DFT results

Compound & System & Method & Remark & Result \\
\hline
CH2CHCCH* + O* → CHCHCCH* + OH* on Ru(10-15) & - & harmonic transition-state theory on rev-vdW-DF2 & this method missed its lab check on barriers & log₁₀(k1/s⁻¹), forward step, per site with θ = 1 for each adsorbed reactant, T = 200 °C -1.4; log₁₀(k1/s⁻¹), forward step, per site with θ = 1 for each adsorbed reactant, T = 300 °C 1.0; log₁₀(k1/s⁻¹), forward step, per site with θ = 1 for each adsorbed reactant, T = 400 °C 2.8; 300 °C reverse rate constant per site at unit coverages, log10(k/s⁻¹) 2.3 \\
bond-breaking step NH3* → NH2* + H* on oxygen-precovered molybdenum (110), 10.7 O nm⁻² & surface cell area 1.12 nm² & harmonic transition-state theory on optB88-vdW//rev-vdW-DF2 & the same calculation in rev-vdW-DF2 missed its lab check on clean surfaces' barriers; the layer has a lower arrangement that the search missed; the barrier may be too high, as the path starts above the reactants' lowest state & log10 of the rate constant of the forward reaction in s⁻¹ at 200 °C 0.4; log10 of the rate constant of the forward reaction in s⁻¹ at 300 °C 2.5; log10 of the rate constant of the forward reaction in s⁻¹ at 400 °C 3.9 \\